Calculated properties

Within r2SCAN meta-GGA, trigonal Ba₆CdSn₃Nb₂O₁₈ in P-3m1 is found to have a density of 6.82 g/cm³, an energy above competing phases of -5 meV/atom and a cohesive energy of 5.62 eV/atom.
trigonal PtAuPbBi in P3m1 was studied in r2SCAN meta-GGA, where its phonon-limited resistivity at 300 K equals 16.9 μΩ cm.
Within HSE06 hybrid DFT, Pb2GeF6 in P31m is found to have a calculated band gap of 3.68 eV.
hexagonal NaCuSe in P6₃/mmc was studied in r2SCAN+rVV10 with independent particles and HSE06's gap, at long wavelengths, where its long-wave birefringence by independent particles equals 0.583 and its long-wave refractive index by independent particles equals 2.59.
cubic BaRh₄Sb₁₂ in Im-3 was studied in PBEsol, quasi-harmonic to first order, where its mean linear thermal expansion at 300 K by PBEsol equals 8.7 10⁻⁶/K, its mean linear thermal expansion from 300 to 1000 K by PBEsol equals 9.1 10⁻⁶/K, its mean Grüneisen parameter at 300 K by PBEsol equals 1.45 and its thermal pressure coefficient at 300 K by PBEsol equals 2.45 MPa/K.
tetragonal LaCoBeSi₂ in I-4m2 was studied in r2SCAN meta-GGA, where its density equals 5.41 g/cm³, its cohesive energy equals 4.89 eV/atom and its states at Fermi level equals 0.374 per eV per atom.
Within r2SCAN meta-GGA, RbZn2ScS4 in P-3m1 (temperature: 300) is found to have a share of the heat-carrying phonons' scattering that is by four-phonon collisions at 300 K by the Boltzmann equation in r2SCAN of 8 % and a free path beyond which half of the heat is carried at 300 K by the Boltzmann equation in r2SCAN of 29.7 nm.
Within strained cells' levels (r2SCAN, without spin-orbit coupling), trigonal LuAgTe₂ in P3m1 (temperature: 300, bands: hse06, carriers: electrons, doping: 19) is found to have an electrons' deformation potential of 1.4 eV.
Within r2SCAN meta-GGA, tetragonal Au₃Zn in I4/mmm is found to have a share of sunlight that a flat surface absorbs of 23 %, a plasmonic quality −ε1/ε2 at 300 nm of 0.48, a reflectance at 300 nm of 46 % and a transmittance of daylight through a film 10 nm thick of 44 %.
rhombohedral CaTaN₂ in R-3m was studied in r2SCAN meta-GGA, where its density equals 8.59 g/cm³ and its states at Fermi level equals 0.313 per eV per atom.
Within phonons alone in PBEsol, at 300 K, trigonal LiY₂Ga₃ in P3m1 is found to have a mean free path of electrons at 300 K of 9.1 nm.
Within r2SCAN meta-GGA, tetragonal Li₂CdGeO₄ in I-42m is found to have an electronic permittivity of 3.39, a lowest optical vibration at Γ of 111 cm⁻¹, a highest vibration at Γ, with the longitudinal shift of 797 cm⁻¹ and a mean frequency of the polar vibrations of 217 cm⁻¹.
Within r2SCAN meta-GGA, tetragonal Mo₂RuB₂ in P4/mbm is found to have an energy of formation of -0.32 eV/atom.
rhombohedral Sr₄SnO₆ in R-3c was studied in r2SCAN meta-GGA, where its density equals 5.51 g/cm³, its energy above competing phases equals 25 meV/atom and its cohesive energy equals 5.24 eV/atom.
Tl2WO4 in P-3m1 was studied in r2SCAN meta-GGA, where its calculated least direct gap equals 3.79 eV.
Within PBE, for the best-conducting or the mean polarisation, cubic ScNi in Pm-3m (wavelength: 800, thickness: 10) is found to have an energy of the lowest plasmon for the best-conducting or the mean polarisation of 12.72 eV.